crystal & system & theory & remark & S 2p binding-energy shift from the defect-free crystal in the initial-state approximation (average of 2 atoms 4.5 Å from the defect center) [eV] & Zn 2p binding energy shift relative to defect-free bulk in the initial-state approximation (single atom 4.7 Å from the defect centre) [eV] & S 2p binding energy shift relative to defect-free bulk in the initial-state approximation (single atom 5.0 Å from the defect centre) [eV] \\
\hline
cubic ZnS & vacancy–vacancy defect pair (Va_S–Va_S), net charge +2 e & r²SCAN & such values missed their lab check, which had only other elements & 0.57 & 1.27 & 0.56 \\